Calculated properties

HSE06 ΔSCF on r2SCAN+rVV10 geometries run on β-Si3N4 (0001) surface without adsorbates, N atom (bonded to 2 C and Si) of intact adsorbed SiH3(NiPr2), coverage 0.67 per nm² (remark: its lab check passed, but had no case like this; the surface is metastable, as it has a lower form; at best metastable, as a reacted form is lower) finished: binding energy Eb of the nitrogen 1s level with respect to the vacuum level of the surface without adsorbates (calibrated to one measured line) = 404.87 eV, nitrogen 1s core-electron binding energy shift (ΔCEBE) from the same level in the substrate = 2.21 eV
PBEsol ΔSCF on r2SCAN+rVV10 geometries run on clean Cu(111), N atom (bonded to C and W) of intact adsorbed W(NtBu)2(NMe2)2, coverage 0.67 per nm² (remark: its lab check passed, but had no case like this; a charge-transfer final state, so the main line may lie higher) finished: N 1s core-level binding energy (CLBE, Fermi-level reference, aligned to one measured peak) = 397.51 eV
r2SCAN ΔSCF on HSE06 geometries run on non-crystalline SiO2 layer over a non-crystalline InGaZnO4 underlayer, added N atom (bonded to 1 Si at 1.70 Å, 2 Zn at 1.93 to 2.10 Å and 1 In at 2.12 Å; 0.3 Å into the amorphous InGaZnO4 from the interface) at an O vacancy with 2 N in place of 2 O beside it (charge +5; spin moment 1 μB; 1.4 Å into the amorphous InGaZnO4 from the interface) in a stack (remark: atoms' shifts narrowly missed their lab check; one small model of the interface; the mean of any spin-split line; includes a wider rearrangement of the stack; an unsure alignment; atoms move off their sites; the defect has rebonded away from its first site) finished: N 1s BE vs. amorphous InGaZnO4 VBM (calibrated to one measured line) = 395.01 eV
HSE06 ΔSCF on r2SCAN+rVV10 geometries run on amorphous HfO2 with 6.7 OH per nm², N atom (in C6H18N3Zr; bonded to 2 C and Zr; one of 3 alike) of the adsorbed product of the step O-H* + Zr(NMe2)4 → O-Zr(NMe2)3* + HNMe2, coverage 0.84 per nm² (remark: its lab check passed, but had no case like this; one small patch, and a learned potential made the glass; the product may have lower forms) finished: binding energy Eb of the nitrogen 1s level with respect to the vacuum level of the surface without adsorbates (calibrated to one measured line) = 401.85 eV
PBEsol ΔSCF on r2SCAN+rVV10 geometries run on bare W(110), N atom (bonded to N and O, and to 2 W of the surface) of intact adsorbed N2O, coverage 0.88 per nm² (remark: its lab check passed, but had no case like this; at best metastable, as a reacted form is lower) finished: N 1s core-level binding energy (CLBE, Fermi-level reference, aligned to one measured peak) = 400.12 eV
HSE06 ΔSCF on r2SCAN+rVV10 geometries run on AlN(10-10), with one NH2 on each top Al and one H on each top N, surface N atom (bonded to 2 H and Al, and to Al of the adsorbate; donating 2 H bonds to N; 0.2 Å above the adsorbate-free surface's top heavy atom) beside intact adsorbed AlMe2Cl, coverage 1.08 per nm² (remark: its lab check passed, but had no case like this) finished: binding energy Eb of the nitrogen 1s level with respect to the vacuum level of the surface without adsorbates (calibrated to one measured line) = 402.72 eV, nitrogen 1s core-electron binding energy shift (ΔCEBE) from the same level in the substrate = 1.78 eV
r2SCAN ΔSCF on r2SCAN+rVV10 geometries run on hydroxylated α-Al2O3(0001) termination with 15.3 μ-OH/nm², N atom (in NH; bonded to H, and to O of the surface; donating an H bond to O) of reacted atomic N (turned into NH (with H from the slab, on O)), coverage 0.73 per nm² (remark: its lab check passed, but had no case like this; other products may be lower; less sure, as electrons probably drifted into a level that the hole pulls down; about the mean of a spin-split line) finished: binding energy Eb of the nitrogen 1s level with respect to the vacuum level of the surface without adsorbates (calibrated to one measured line) = 403.72 eV
PBEsol ΔSCF on HSE06 geometries run on non-crystalline Al2O3 layer over a non-crystalline In3GaZn2O8 underlayer, added N atom (bonded to 1 Al at 1.80 Å, 1 Ga at 1.91 Å and 1 In at 2.10 Å; 0.1 Å into the amorphous In3GaZn2O8 from the interface) at an O vacancy with added N (charge -1; 0.1 Å into the amorphous In3GaZn2O8 from the interface) in a stack (remark: atoms' shifts narrowly missed their lab check; one small model of the interface) finished: N 1s BE vs. amorphous In3GaZn2O8 VBM (calibrated to one measured line) = 394.70 eV
PBEsol ΔSCF on r2SCAN+rVV10 geometries run on clean Co(0001), N atom (bonded to 3 F, and to Co of the surface) of intact adsorbed NF3, coverage 1.19 per nm² (remark: its lab check passed, but had no case like this; at best metastable, as a reacted form is lower) finished: N 1s core-level binding energy (CLBE, Fermi-level reference, aligned to one measured peak) = 404.64 eV
PBEsol ΔSCF on r2SCAN+rVV10 geometries run on α-cristobalite SiO2(101) with 4.9 single silanols per nm², N atom (in C10H26MoN3O; bonded to C and Mo) of the adsorbed product of the step O-Mo(NtBu)2(NMe2)* + H2O → O-Mo(NtBu)(NHtBu)(NMe2)(OH)* (earlier: Mo(NtBu)2(NMe2)2 binds at O-H and loses NMe2 as HNMe2), coverage 0.61 per nm² (remark: its lab check passed, but had no case like this; the product may have lower forms) finished: binding energy Eb of the nitrogen 1s level with respect to the vacuum level of the surface without adsorbates (calibrated to one measured line) = 403.87 eV
PBEsol ΔSCF on r2SCAN+rVV10 geometries run on hydroxylated (-111) face of monoclinic-phase ZrO2 bearing 4.5 bridging OH groups per square nanometer, N atom (bonded to H, C and Si; accepting an H bond from O) of intact adsorbed SiH2(NHtBu)2, coverage 0.75 per nm² (remark: its lab check passed, but had no case like this; a bond of the surface opens) finished: binding energy Eb of the nitrogen 1s level with respect to the vacuum level of the surface without adsorbates (calibrated to one measured line) = 402.94 eV
RPBE ΔSCF on r2SCAN+rVV10 geometries run on structurally distorted (100)-oriented cubic TaN with a bare surface, surface N atom (bonded to 5 Ta, and to In of the adsorbate; 0.6 Å below the adsorbate-free surface's top heavy atom) beside intact adsorbed InMe3, coverage 0.65 per nm² (remark: its lab check passed, but had no case like this; the thin slab distorts; the surface is metastable, as it has a lower form; the slab is probably too thin, so it may be 0.4 eV off; at best metastable, as a reacted form is lower) finished: N 1s core-level binding energy (CLBE, Fermi-level reference, aligned to one measured peak) = 397.62 eV, nitrogen 1s core-electron binding energy shift (ΔCEBE) from the same level in the substrate = -0.83 eV
r2SCAN ΔSCF on r2SCAN+rVV10 geometries run on bare (100) face of TiN, N atom (in C4H12NSi; bonded to 2 C and Si, and to Ti of the surface) of the adsorbed product of the step SiH2(NEt2)2 → SiH2(NEt2)* + NEt2*, coverage 0.86 per nm² (remark: its lab check passed, but had no case like this; the program warned about the relaxation's electronic state; the product may have lower forms; the hole is probably overscreened in this small cell) finished: N 1s core-level binding energy (CLBE, Fermi-level reference, aligned to one measured peak) = 400.04 eV, nitrogen 1s core-electron binding energy shift (ΔCEBE) from the same level in the substrate = 2.82 eV, final-state relaxation term in BE(N 1s) − BE(substrate N 1s) = 1.48 eV
PBEsol ΔSCF on r2SCAN+rVV10 geometries run on bare (10-10) face of GaN, surface N atom (bonded to 3 Ga, and to W of the adsorbate; 0.1 Å above the adsorbate-free surface's top heavy atom) beside intact adsorbed WF6, coverage 1.01 per nm² (remark: its lab check passed, but had no case like this; partly dissociated, with a bond stretched by over 18%) finished: binding energy Eb of the nitrogen 1s level with respect to the vacuum level of the surface without adsorbates (calibrated to one measured line) = 402.80 eV, nitrogen 1s core-electron binding energy shift (ΔCEBE) from the same level in the substrate = 0.72 eV
PBEsol ΔSCF on r2SCAN+rVV10 geometries run on adsorbate-free hexagonal La2O3(0001), N atom (bonded to 2 C and Hf) of intact adsorbed Hf(NMe2)4, coverage 0.83 per nm² (remark: its lab check passed, but had no case like this; a little less sure, as it converged slowly) finished: binding energy Eb of the nitrogen 1s level with respect to the vacuum level of the surface without adsorbates (calibrated to one measured line) = 401.92 eV
PBEsol ΔSCF on r2SCAN+rVV10 geometries run on bare Ir(111), N atom (bonded to 2 C and Hf; one of 2 alike) of intact adsorbed Hf(NEtMe)4, coverage 0.63 per nm² (remark: its lab check passed, but had no case like this) finished: N 1s core-level binding energy (CLBE, Fermi-level reference, aligned to one measured peak) = 397.44 eV
HSE06 ΔSCF on r2SCAN+rVV10 geometries run on amorphous InGaZnO4 with 6.9 OH groups/nm², N atom (bonded to 2 C and Si) of intact adsorbed SiH2(NEt2)2, coverage 0.43 per nm² (remark: its lab check passed, but had no case like this; one small patch, and a learned potential made the glass; the surface is metastable, as it has a lower form; at best metastable, as a reacted form is lower; a bond of the surface opens) finished: binding energy Eb of the nitrogen 1s level with respect to the vacuum level of the surface without adsorbates (calibrated to one measured line) = 402.53 eV
r2SCAN ΔSCF on HSE06 geometries run on SiO2 on 4H-SiC(11-20), added N atom (bonded to 3 Si at 1.78 to 1.79 Å; 2.5 Å into the 4H-SiC from the interface) at N on C's site with added H (charge 0; 2.1 Å into the 4H-SiC from the interface) in a stack (remark: atoms' shifts narrowly missed their lab check; one small model of the interface) finished: N 1s XPS peak position in binding energy (4H-SiC VBM at zero, calibrated to one measured peak) = 396.35 eV
r2SCAN ΔSCF on r2SCAN+rVV10 geometries run on (001)-oriented anatase TiO2 after surface hydroxylation (4.7 × 10¹⁴ terminal OH groups/cm²), N atom (in C8H26N4Zr; bonded to 2 C and Zr; one of 2 alike) of reacted Zr(NMe2)4 (turned into C8H26N4Zr (with H2 from the slab, on O)), coverage 0.78 per nm² (remark: its lab check passed, but had no case like this; the real surface's full reconstruction is left out; other products may be lower) finished: binding energy Eb of the nitrogen 1s level with respect to the vacuum level of the surface without adsorbates (calibrated to one measured line) = 403.13 eV
HSE06 ΔSCF on r2SCAN+rVV10 geometries run on 2×1-reconstructed Si(100) slab with both atoms of every dimer singly F-terminated, N atom (bonded to 2 C and Hf; N-C 1.45 Å, N-Hf 2.06 Å) of intact adsorbed HfCp(NMe2)3, coverage 0.85 per nm² (remark: its lab check passed, but had no case like this; partly dissociated, with a bond stretched by over 18%; at best metastable, as a reacted form is lower) finished: binding energy Eb of the nitrogen 1s level with respect to the vacuum level of the surface without adsorbates (calibrated to one measured line) = 403.50 eV
PBEsol ΔSCF on r2SCAN+rVV10 geometries run on hydroxyl-terminated MgO(111) with 13.1 bridging OH groups per square nanometer, N atom (bonded to 2 C and Hf; accepting an H bond from O; one of 3 alike) of intact adsorbed Hf(NMe2)4, coverage 1.09 per nm² (remark: its lab check passed, but had no case like this) finished: binding energy Eb of the nitrogen 1s level with respect to the vacuum level of the surface without adsorbates (calibrated to one measured line) = 401.29 eV
LAK ΔSCF on r2SCAN geometries run on Ru(0001)/a-SiO2/Ru(0001) stack with 1.1 extra O atoms per nm², added N atom (bonded to 2 Si at 1.65 Å with an angle of 135°; 4.4 Å into the amorphous SiO2 from the electrode's outer plane) at N on O's site (4.4 Å into the amorphous SiO2 from the electrode's outer plane) in a stack (remark: atoms' shifts narrowly missed their lab check; one small model of the interface; the oxide's binding energies are probably too high) finished: N 1s XPS peak position in binding energy (EF = 0, calibrated to one measured peak) = 394.32 eV
r2SCAN ΔSCF on r2SCAN+rVV10 geometries run on bare (111) slab of bixbyite-phase In2O3, N atom (bonded to 2 C and Hf; one of 2 alike) of intact adsorbed Hf(NEtMe)4, coverage 0.56 per nm² (remark: its lab check passed, but had no case like this) finished: binding energy Eb of the nitrogen 1s level with respect to the vacuum level of the surface without adsorbates (calibrated to one measured line) = 402.71 eV
PBEsol ΔSCF on r2SCAN+rVV10 geometries run on bare InAs(110), N atom (in C6H18HfN3; bonded to 2 C and Hf; one of 3 alike) of the adsorbed product of the step Hf(NMe2)4 → Hf(NMe2)3* + NMe2*, coverage 0.64 per nm² (remark: its lab check passed, but had no case like this; the product may have lower forms) finished: binding energy Eb of the nitrogen 1s level with respect to the vacuum level of the surface without adsorbates (calibrated to one measured line) = 402.97 eV